Simulation summary

LC-ωPBE + transition-state theory with a kT/h prefactor run on a C dangling bond (backed by three Si, a C adatom over a second-layer C) near the interface of SiO2 on the polar faces of 4H-SiC (model 2), 0.5 Å into the amorphous SiO2 from interface 1, the Si face, (0001), of 4H-SiC against SiO2, total charge 0, reaction: C• + H2 → C-H + H (remark: one path at one site in one model; the released atom ends up bonded, not free; the same calculation in HSE06 missed its lab check) finished: log10 of the zero-point-corrected forward rate per second (at 125 °C) = 9.7, log10 of the zero-point-corrected forward rate per second (at 400 °C) = 11.2, log10 of the zero-point-corrected reverse rate per second (at 125 °C) = -26.7, log10 of the zero-point-corrected reverse rate per second (at 400 °C) = -10.3